DFT results

* NaNbO3 (phase Q): r2SCAN with spin–orbit coupling r²SCAN bandgap including SOC 2.89 eV; vs experimental value: optical gap = 3.52 eV (orthorhombic, powder, diffuse reflectance Tauc plot)
* rhombohedral LiCa3SbO6 [R-3c, rhombohedral]: r2SCAN with spin–orbit coupling r²SCAN bandgap including SOC 4.46 eV
* Na3WO3F3 [R3]: r2SCAN with spin–orbit coupling r²SCAN bandgap including SOC 4.96 eV
* CsCN3O6 [P21/c]: r2SCAN with spin–orbit coupling r²SCAN bandgap including SOC 2.56 eV